Computed values

According to r²SCAN, Ni2MgSc2 [P4/mbm, tetragonal] has a ΔE_f of -0.35 eV atom⁻¹.
According to r²SCAN, Al2AuNi3 [P4/mmm, tetragonal] has a ΔE_f of -0.44 eV atom⁻¹.
At the r²SCAN level, Cd2Y [P6/mmm, hexagonal] shows a ΔE_f of -0.39 eV atom⁻¹.
At the r²SCAN level, CaFeB4 [Pbam] shows a ΔE_f of -0.35 eV atom⁻¹.
When LaC2 (I4/mmm) is measured, the formation enthalpy is -17 kcal/mol (298 K). At the r²SCAN level, α-lanthanum dicarbide shows a ΔE_f of -0.32 eV atom⁻¹.
According to r²SCAN+rVV10, PtY6Te5 [C2/m, monoclinic] has a ΔE_f of -1.58 eV atom⁻¹.
According to r²SCAN+U, VTaCa2O6 [P-1, triclinic] has a ΔE_f of -3.23 eV atom⁻¹.
At the r²SCAN+rVV10 level, ULiSb2S6 [P21/c, monoclinic] shows a ΔE_f of -0.89 eV atom⁻¹.